Calculated properties

According to RPBE//r2SCAN+rVV10, a neutral In atom on Ga's site in GaN(0001)-2×2, N adatom structure, H-covered (1.05 nm² cell) (remark: r2SCAN+rVV10 missed its lab check) has a segregation energy from the fifth atomic layer to the top atomic layer (a covered site) (negative if favourable) of -0.23 eV, a segregation energy from the fifth atomic layer to the top atomic layer (a site that bears an adatom) (negative if favourable) of -0.61 eV and an energy change on moving the solute from the fifth to the third atomic layer (negative if favourable) of -0.66 eV.
At the r2SCAN+rVV10 level, a neutral Si atom on Ga's site in H-covered GaN(0001) surface (H on three top atoms in four, 1.05 nm² cell) (remark: this method missed its lab check; the polar slab has an unscreened field; the reference has a trapped carrier, so it depends on that one's depth) shows a segregation energy from the fifth atomic layer to the top atomic layer (a covered site) (negative if favourable) of -0.54 eV, a segregation energy from the fifth atomic layer to the top atomic layer (a threefold site) (negative if favourable) of -0.18 eV and an energy change on moving the solute from the fifth to the third atomic layer (negative if favourable) of -0.51 eV.
According to r2SCAN+rVV10, a neutral B atom on Ga's site in GaN(0001)-2×2, N adatom structure, H-covered (1.05 nm² cell) (remark: this method missed its lab check) has a segregation energy from the fifth atomic layer to the top atomic layer (a covered site) (negative if favourable) of -0.57 eV and an energy change on moving the solute from the fifth to the third atomic layer (negative if favourable) of -0.22 eV.
At the r2SCAN+rVV10 level, a neutral Ga atom on Al's site in H-covered AlN(0001) (H on three top atoms in four, 1.00 nm² cell) (remark: this method missed its lab check) shows a segregation energy from the fifth atomic layer to the top atomic layer (a covered site) (negative if favourable) of -0.65 eV, a segregation energy from the fifth atomic layer to the top atomic layer (a threefold site) (negative if favourable) of -0.27 eV and a segregation energy from the fifth atomic layer to the third atomic layer (negative if favourable) of 0.01 eV.
According to HSE06-D3(BJ)//r2SCAN+rVV10, a neutral Sn atom on Ga's site in H-covered GaN(0001)-2×2 with N adatoms (1.05 nm² cell) (remark: r2SCAN+rVV10 missed its lab check; the polar slab has an unscreened field) has a segregation energy from the fifth atomic layer to the top atomic layer (a covered site) (negative if favourable) of -0.54 eV and a segregation energy from the fifth atomic layer to the top atomic layer (a site that bears an adatom) (negative if favourable) of -1.85 eV.
According to RPBE//r2SCAN+rVV10, a neutral Mg atom on Ga's site in H-covered GaN(0001)-2×2 with N adatoms (1.05 nm² cell) (remark: r2SCAN+rVV10 missed its lab check; includes a rearrangement of the surface; other bonds change too; the polar slab has an unscreened field) has a segregation energy from the fifth atomic layer to the top atomic layer (a covered site) (negative if favourable) of 0.15 eV.
According to r2SCAN+rVV10, a neutral In atom on Al's site in H-covered AlN(0001) (H on three top atoms in four, 1.00 nm² cell) (remark: this method missed its lab check; includes a rearrangement of the surface) has a segregation energy from the fifth atomic layer to the top atomic layer (a covered site) (negative if favourable) of -1.28 eV, a segregation energy from the fifth atomic layer to the top atomic layer (a threefold site) (negative if favourable) of -0.68 eV and a segregation energy from the fifth atomic layer to the third atomic layer (negative if favourable) of 0.03 eV.
At the rev-vdW-DF2//r2SCAN+rVV10 level, a neutral Sc atom on Ga's site in H-covered GaN(0001)-2×2 with N adatoms (1.05 nm² cell) (remark: r2SCAN+rVV10 missed its lab check) shows a segregation energy from the fifth atomic layer to the top atomic layer (a covered site) (negative if favourable) of 0.70 eV, a segregation energy from the fifth atomic layer to the top atomic layer (a site that bears an adatom) (negative if favourable) of -0.62 eV and an energy change on moving the solute from the fifth to the third atomic layer (negative if favourable) of -0.59 eV.